Simulation summary

| Formula | Case | Functional | Remark | Core-level Ta 4f7/2 binding-energy shift (relative to Ta bonded to 4 N in gaseous Ta(NtBu)(NEt2)3) [eV] |
|---|---|---|---|---|
| OH-terminated m-ZrO$_{2}$(001) (7.5 bridging OH nm⁻²) | Ta atom (in C12H29N3Ta; bonded to 3 N, and to 3 O of the surface) of the adsorbed product of the step O-H* + Ta(NtBu)(NEt2)3 → O-Ta(NtBu)(NEt2)2* + HNEt2, θ = 0.93 nm⁻² | PBEsol ΔSCF on r2SCAN+rVV10 geometries | not checked against measurements; the product may have lower forms; less sure for a transition metal in a compound | 0.28 |